SrMgIn2Al (#119), Sr_In× defect, 25-atom cell by HSE06 → electronic density of states near the Fermi level (within about 0.4 eV) 0.283 states/eV per atom
CoNi2Cu3Al6 (#65) by PBEsol → electronic density of states near the Fermi level (within about 0.4 eV) 0.323 states/eV per atom, spin polarisation of the electronic states near the Fermi level -1.32 %, Hill-averaged shear modulus GH 67.82 GPa, Young's modulus E in the Hill approximation 177.5 GPa, largest local magnetic moment (spin contribution) 0.115 μ_B, polycrystalline Poisson's ratio ν (Hill average) 0.309
Nb3Si2 (#127), Pb_Nb defect (6-fold site), 1 in 18 by r2SCAN → electronic density of states near the Fermi level (within about 0.4 eV) 0.517 states/eV per atom
ScSb (#194), Ar_i× defect, 32-atom cell by PBEsol → electronic density of states near the Fermi level (within about 0.4 eV) 0.275 states/eV per atom
Hf4V3Fe3W2 (#166) by BEEF-vdW → electronic density of states near the Fermi level (within about 0.4 eV) 1.171 states/eV per atom, spin polarisation of the electronic states near the Fermi level 2.40 %, largest local magnetic moment (spin contribution) 1.651 μ_B
La2Zn5Sn (P21/m) by r2SCAN+rVV10 → electronic density of states near the Fermi level (within about 0.4 eV) 0.435 states/eV per atom
Mg4Pd5Au4 (#12) by HSE06 → electronic density of states near the Fermi level (within about 0.4 eV) 0.281 states/eV per atom
HfTaNi6 (P-6m2), Al substituting for Ni (site 1 of 2), 1 in 18 by SOGGA → electronic density of states near the Fermi level (within about 0.4 eV) 0.562 states/eV per atom
Ni3Bi2Se2 (#12), Al_Ni defect (site 1 of 3), 1 in 12 by HSE06 → electronic density of states near the Fermi level (within about 0.4 eV) 0.258 states/eV per atom
ordered NbW2.5Mo2.5 (#12) by r2SCAN → electronic density of states near the Fermi level (within about 0.4 eV) 0.428 states/eV per atom
WB (#15), F_B defect, 1 in 14 by r2SCAN → electronic density of states near the Fermi level (within about 0.4 eV) 0.371 states/eV per atom
Ba2V2O5 (P4/mmm) by HSE06 → electronic density of states near the Fermi level (within about 0.4 eV) 0.383 states/eV per atom
La2NiGa10 (#139) by PBEsol → electronic density of states near the Fermi level (within about 0.4 eV) 0.249 states/eV per atom
LaPd2Al4Si (#129), Li_Pd defect (5-fold site), 1 in 8 by HSE06 → electronic density of states near the Fermi level (within about 0.4 eV) 0.284 states/eV per atom
Hf6NiTe2 (P31m), Se substituting for Te, 1 in 6 by TM → electronic density of states near the Fermi level (within about 0.4 eV) 0.638 states/eV per atom
Ru4Ir (#187), Pd_Ru defect (site 1 of 5), 12.5% Pd by vdW-DF-cx → electronic density of states near the Fermi level (within about 0.4 eV) 0.917 states/eV per atom
Zr6CO (#155), v_Zr× defect (next to 2 O), 32-atom cell by r2SCAN → electronic density of states near the Fermi level (within about 0.4 eV) 0.787 states/eV per atom
B2 PdCu, Sb_Pd defect, 1 in 16 by HSE06 (remark: doubtful) → electronic density of states near the Fermi level (within about 0.4 eV) 0.196 states/eV per atom
CrRh3 (#221), Pt_Rh defect, 16.7% Pt by vdW-DF2 → electronic density of states near the Fermi level (within about 0.4 eV) 1.372 states/eV per atom, spin polarisation of the electronic states near the Fermi level 30.52 %, net spin magnetic moment per cell 3.942 μ_B, largest local magnetic moment (spin contribution) 2.897 μ_B
La4Pt3Ni (#25) by WC → electronic density of states near the Fermi level (within about 0.4 eV) 0.757 states/eV per atom
HfW2TiSi4 (#6), Ta_Ti defect, 1 in 4 by HISS → electronic density of states near the Fermi level (within about 0.4 eV) 0.195 states/eV per atom
ZrIn2Ga (#139) by r2SCAN+D3(BJ)-ATM → electronic density of states near the Fermi level (within about 0.4 eV) 0.293 states/eV per atom
Ca3PtZn8 (R-3m), neutral Ca vacancy (16-fold site), 48-atom cell by HISS → electronic density of states near the Fermi level (within about 0.4 eV) 0.325 states/eV per atom
Pt4PdCu7 (#164), Cd_Cu defect (site 1 of 4), 14.3% Cd by HSE12s → electronic density of states near the Fermi level (within about 0.4 eV) 0.317 states/eV per atom